| crystal | system | functional | remark | result |
|---|---|---|---|---|
| free-standing (111) slab of nonpolar orthorhombic (Pbcn) HfO2 with 5 cation layers | 2 O replaced with 2 NH per face per 48 Å² surface unit cell, indices based on a 4.9 × 5.7 × 5.2 Å unit cell | LDA on r2SCAN+rVV10 geometries | not checked against measurements; it may have no barrier to the lower form; sensitive to the arrangement of H; only metastable | absolute value of the vacuum-level discontinuity across the film 0.30 eV |
| free-standing (-111) slab of monoclinic (P21/c) ZrO2 with 5 cation layers | double-sided NH3 adsorption, 3 per side per 44 Å² cell | r2SCAN+rVV10 | not checked against measurements; sensitive to the arrangement of H | absolute value of the vacuum-level discontinuity across the film 0.00 eV; ionization energy shift with respect to the bare film (referenced to the bulk band edge, average of both faces) -2.54 eV |